We ran HSE06 on monoclinic Lu2O2(O2) (space group P21/c, #14) (temperature: 300) and found that its lattice thermal cond. κ_latt ∥ c (T = 300 K, HSE06, Boltzmann eq.) is 10.38 W/(m K).
We ran HSE06 on orthorhombic ScAsS3 (space group Pnma, #62) (temperature: 300) and found that its lattice thermal cond. κ_latt ∥ c (T = 300 K, HSE06, Boltzmann eq.) is 1.82 W/(m K).